We ran TASK on V_O–2H complex near the interface of a-SiO2 on a-InGaZnO4 (6.4 Å into the amorphous InGaZnO4 from interface 1) (remark: one site in one model; a metastable level in HSE06; the glass itself may hold the carrier; the passivant doesn't stay bonded at the defect; an unsure charge correction; its depth differs with its charge; the same calculation in HSE06 missed its lab check) and found that its E(+3/+2) − EV, with EV of amorphous InGaZnO4 is 0.47 eV.